With r2SCAN, we obtain for a Ga atom (neighbours O at 1.83, 1.87, 1.88 and 1.92 Å; nearest metal Zn at 2.89 Å; 2.22 Å from the defect) at an O vacancy (charge +2; the missing O was bonded to 2 In and 2 Ga; nearest metals Ga at 2.2 Å, In at 2.3 Å, Ga at 2.3 Å, In at 2.7 Å and Zn at 3.0 Å) in amorphous InGaZnO4 (remark: such values missed their lab check; a learned potential made the glass; includes a lasting rearrangement of the glass) a C_Q (e²qQ/h) of ⁷¹Ga of 56.6 MHz and an EFG asymmetry parameter η of 0.13.